Simulation summary

CaCoP (#129); r2SCAN+rVV10; imaginary part of the interband dielectric function at 0.5 eV 42; imaginary part of the interband dielectric function at 0.75 eV 43; imaginary part of the interband dielectric function at 1 eV 34; imaginary part of the interband dielectric function at 1.25 eV 20; imaginary part of the interband dielectric function at 1.5 eV 13; imaginary part of the interband dielectric function at 2 eV 12
CaZn10Al2 (#69); DFT (r2SCAN); imaginary part of the interband dielectric function at 3 eV 13; imaginary part of the interband dielectric function at 5 eV 3.3
Nb5PdPt4 (P4/mmm); DFT (r2SCAN); imaginary part of the interband dielectric function at 3 eV 16; imaginary part of the interband dielectric function at 5 eV 13
Sr3LaAg4 (#123); DFT (r2SCAN); imaginary part of the interband dielectric function at 3 eV 6.8; imaginary part of the interband dielectric function at 5 eV 4.0
Y3IrAu2Zn3 (#189); DFT (r2SCAN); imaginary part of the interband dielectric function at 0.5 eV 93; imaginary part of the interband dielectric function at 0.75 eV 54; imaginary part of the interband dielectric function at 1 eV 37; imaginary part of the interband dielectric function at 1.25 eV 29; imaginary part of the interband dielectric function at 1.5 eV 17; imaginary part of the interband dielectric function at 2 eV 13
Gd2FeCoSi2 (#115); DFT (r2SCAN); imaginary part of the interband dielectric function at 3 eV 10; imaginary part of the interband dielectric function at 5 eV 8.4
LaCu4Ga6 (#187); DFT (r2SCAN); imaginary part of the interband dielectric function at 0.5 eV 128; imaginary part of the interband dielectric function at 0.75 eV 68; imaginary part of the interband dielectric function at 1 eV 50; imaginary part of the interband dielectric function at 1.25 eV 50; imaginary part of the interband dielectric function at 1.5 eV 44; imaginary part of the interband dielectric function at 2 eV 27
CaAu2P (#8); DFT (r2SCAN); imaginary part of the interband dielectric function at 3 eV 23; imaginary part of the interband dielectric function at 5 eV 5.5
Mg2CuSi (#38); DFT (r2SCAN); imaginary part of the interband dielectric function at 0.5 eV 31; imaginary part of the interband dielectric function at 0.75 eV 24; imaginary part of the interband dielectric function at 1 eV 14; imaginary part of the interband dielectric function at 1.25 eV 12; imaginary part of the interband dielectric function at 1.5 eV 15; imaginary part of the interband dielectric function at 2 eV 17
Te (R-3m); r2SCAN+rVV10; imaginary part of the interband dielectric function at 3 eV 0.20; imaginary part of the interband dielectric function at 5 eV 0.10
NiRh2InC (#123); DFT (r2SCAN); imaginary part of the interband dielectric function at 3 eV 11; imaginary part of the interband dielectric function at 5 eV 11
Ca4MgB3N6 (#229); DFT (r2SCAN); imaginary part of the interband dielectric function at 3 eV 0.65; imaginary part of the interband dielectric function at 5 eV 6.4
YAg2Al2 (#139); DFT (r2SCAN); imaginary part of the interband dielectric function at 0.5 eV 29; imaginary part of the interband dielectric function at 0.75 eV 24; imaginary part of the interband dielectric function at 1 eV 28; imaginary part of the interband dielectric function at 1.25 eV 16; imaginary part of the interband dielectric function at 1.5 eV 14; imaginary part of the interband dielectric function at 2 eV 9.5
AsTe3 (#65); r2SCAN+rVV10; imaginary part of the interband dielectric function at 0.5 eV 127; imaginary part of the interband dielectric function at 0.75 eV 80; imaginary part of the interband dielectric function at 1 eV 30; imaginary part of the interband dielectric function at 1.25 eV 14; imaginary part of the interband dielectric function at 1.5 eV 8.3; imaginary part of the interband dielectric function at 2 eV 3.9
BaPtBi (#74); r2SCAN+rVV10; imaginary part of the interband dielectric function at 0.5 eV 17; imaginary part of the interband dielectric function at 0.75 eV 15; imaginary part of the interband dielectric function at 1 eV 16; imaginary part of the interband dielectric function at 1.25 eV 15; imaginary part of the interband dielectric function at 1.5 eV 9.7; imaginary part of the interband dielectric function at 2 eV 11
LaRh5 (#74); DFT (r2SCAN); imaginary part of the interband dielectric function at 3 eV 15; imaginary part of the interband dielectric function at 5 eV 7.9